Simulation summary

We ran HSE06 ΔSCF on r2SCAN+rVV10 geometries on a surface Ga atom (bonded to 5 O; 2.7 Å below the adsorbate-free surface's top heavy atom) beside intact adsorbed AlCl3 on InGaZnO₄ (amorphous, 6.9 surface OH per nm²) (at a coverage of 0.86/nm²) (remark: its lab check passed, but had no case like this; one small patch, and a learned potential made the glass; the surface is metastable, as it has a lower form; its calibration, in a metal, may not carry over; a bond of the surface opens) and found that its Ga 2p3/2 core-level binding energy (CLBE, from the surface's pre-adsorption vacuum level, aligned to one measured peak) is 1122.44 eV.